Calculated properties

- rutile GeO$_2$, N dopant on an O site, total magnetization (μB): 0 for q = +5, 1 for q = +4, metastable minimum for q = +5: DFT-HSE06 (remark: it has rearranged away from the named sites; the same atoms are lower as another defect; an unsure charge correction; from an extrapolated curve; such barriers missed their lab check, and real ones can be far lower) classical barrier for electron capture at charge state +5 (configuration-coordinate diagram) 0.70 eV
- InGaZnO$_4$ (P2/m, No. 10), vacancy–Hf complex ($\mathrm{V_{Ga}}$–$\mathrm{Hf_{In}}$), cation-ordered structure, In site coordinated by 6 O, average distance 2.19 Å, total magnetic moment 3 μB for q = +3 and 2 μB for q = +2: HISS (remark: the same atoms are lower as another defect; the spin is unsure; an unsure charge correction; from an extrapolated curve; such barriers missed their lab check, and real ones can be far lower) classical barrier for electron capture at charge state +3 (configuration-coordinate diagram) 0.49 eV
- diamond cubic Si, Fe–Al complex ($\mathrm{Fe_{i}}$–$\mathrm{Al_{Si}}$), spin magnetic moments of 4 and 3 μB in charge states +1 and 0, respectively: DFT-HSE06 (remark: from an extrapolated curve; such barriers missed their lab check, and real ones can be far lower) E$_b$,p (classical, CC diagram, q = 0 before capture) 0.02 eV
- monoclinic HfO$_2$, Lu–Lu complex ($\mathrm{Lu_{Hf}}$–$\mathrm{Lu_{Hf}}$), total magnetization (μB): 0 for q = 0, 1 for q = -1, metastable minimum for q = -1: DD-r²SCAN (remark: one charge is never the lowest (negative U); the carrier changes its orbital on the way; one vibration describes it poorly; the host also self-traps holes; from an extrapolated curve; such barriers missed their lab check, and real ones can be far lower) E$_b$,p (classical, CC diagram, q = -1 before capture) 0.80 eV, Marcus hole-capture barrier, q = -1 0.26 eV
- anatase TiO$_2$ (I4$_1$/amd, No. 141), N dopant on an O site, total magnetization (μB): 1 for q = +6, 0 for q = +5, metastable minimum for q = +6: DD-r²SCAN (remark: it has rearranged away from the named sites; one charge is never the lowest (negative U); an unsure charge correction; the carrier changes its orbital on the way; the host also self-traps holes; from an extrapolated curve; such barriers missed their lab check, and real ones can be far lower) E$_b$,p (classical, CC diagram, q = +5 before capture) 0.07 eV, Marcus hole-capture barrier, q = +5 0.07 eV
- cubic In$_2$O$_3$, Na dopant on an In site, In site, CN = 6 (O), d$_{avg}$ = 2.19 Å, M = 1 μB (q = +1), 0 μB (q = 0): HISS (remark: the same atoms are lower as another defect; the carrier changes its orbital on the way; the host also self-traps holes; from an extrapolated curve; such barriers missed their lab check, and real ones can be far lower) E$_b$,p (classical, CC diagram, q = 0 before capture) 0.01 eV
- rutile SnO$_2$, N dopant on an O site, total magnetization (μB): 1 for q = +4, 2 for q = +3, metastable minimum for q = +3: DD-r²SCAN (remark: it has rearranged away from the named sites; the same atoms are lower as another defect; one charge is never the lowest (negative U); from an extrapolated curve; such barriers missed their lab check, and real ones can be far lower) classical barrier for electron capture at charge state +4 (configuration-coordinate diagram) 0.05 eV, activation barrier for capture of an electron at charge +4, Marcus model 0.01 eV, Marcus hole-capture barrier, q = +3 0.98 eV
- ZB GaAs, Zr dopant on a Ga site, spin magnetic moments of 0 and 1 μB in charge states +1 and 0, respectively: HISS (remark: from an extrapolated curve; such barriers missed their lab check, and real ones can be far lower) classical barrier for electron capture at charge state +1 (configuration-coordinate diagram) 0.64 eV
- wurtzite GaN, vacancy–Fe complex ($\mathrm{V_{Ga}}$–$\mathrm{Fe_{Ga}}$), spin magnetic moments of 5 and 6 μB in charge states -1 and -2, respectively: DFT-r2SCAN (remark: may be a broken-symmetry spin state; the spin is unsure; a lower electronic state was found; the carrier's state changes on the way, so the curve is extrapolated; such barriers missed their lab check, and real ones can be far lower) classical barrier for electron capture at charge state -1 (configuration-coordinate diagram) 0.09 eV, activation barrier for capture of an electron at charge -1, Marcus model 0.12 eV
- monoclinic Ga$_2$O$_3$, P dopant on an O site, O site, CN = 4 (Ga), d$_{avg}$ = 2.01 Å, M = 1 μB (q = +4), 0 μB (q = +3): DFT-HSE06 (remark: it has rearranged away from the named sites; one charge is never the lowest (negative U); the same atoms are lower as another defect; an unsure charge correction; one vibration describes it poorly; the host also self-traps holes; such barriers missed their lab check, and real ones can be far lower) E$_b$,p (classical, CC diagram, q = +3 before capture) 0.03 eV, Marcus hole-capture barrier, q = +3 0.00 eV
- 3C-SiC (F-43m), Co on Si's site, net spin 1 μB at charge 0 and 2 μB at charge -1, in a metastable form at charge -1: DFT-HSE06 (remark: from an extrapolated curve; such barriers missed their lab check, and real ones can be far lower) classical barrier for electron capture at charge state 0 (configuration-coordinate diagram) 0.18 eV, E$_b$,p (classical, CC diagram, q = -1 before capture) 1.06 eV
- hexagonal La2O3 (P-3m1), C on La's site, net spin 0 μB at charge +1 and 1 μB at charge 0: DFT-r2SCAN (remark: one charge is never the lowest (negative U); from an extrapolated curve; such barriers missed their lab check, and real ones can be far lower) classical barrier for electron capture at charge state +1 (configuration-coordinate diagram) 0.12 eV, activation barrier for capture of an electron at charge +1, Marcus model 0.12 eV
- cuprite (Cu$_2$O), Cl dopant on an O site, spin magnetic moments of 0 and 1 μB in charge states +1 and 0, respectively: DD-r²SCAN (remark: it has rearranged away from the named sites; one charge is never the lowest (negative U); one vibration describes it poorly; such barriers missed their lab check, and real ones can be far lower) E$_b$,p (classical, CC diagram, q = 0 before capture) 0.45 eV